BiB3S6 (#1) / DFT-HSE06 / computed electronic band gap 1.76 eV
Cs2NaCmCl6 (Fm-3m) / DFT-HSE06 / computed electronic band gap 6.23 eV
Mg4CoSn (#71) / DFT-r2SCAN / computed electronic band gap 0.00 eV
Ca3RhIn3Sn2 (#189) / DFT-HSE06 / computed electronic band gap 0.00 eV